DFT results

We ran RPBE-D3//r²SCAN+rVV10 on tBuNH2 adsorbed on α-cristobalite SiO2(101) with 2.4 OSiMe3 and 2.4 OH per nm² (non-dissociative adsorption, θ = 0.61 nm⁻²) (remark: not checked against measurements; distant slab atoms move, so it may depend on the cell's size; one of several forms of this termination) and found that its electronic adsorption energy ΔE_ads, exothermic negative is -0.57 eV.
When Zr(NMe2)4 adsorbed on bare Si(100), with buckled dimers (p(2×2)) (coverage 0.85 per nm², intact) is calculated with rev-vdW-DF2//r²SCAN+rVV10 (remark: the same calculation in r2SCAN+rVV10 missed its lab check), the electronic adsorption energy ΔE_ads, exothermic negative is -3.95 eV.
When SiMe2(NMe2)2 adsorbed on amorphous Al2O3 with 7.2 OH per nm² (non-dissociative adsorption, θ = 0.90 nm⁻²) is calculated with HSE06-D3//r²SCAN+rVV10 (remark: not checked against measurements; one small patch, and a learned potential made the glass; the surface is metastable, as it has a lower form), the electronic adsorption energy ΔE_ads, exothermic negative is -1.40 eV.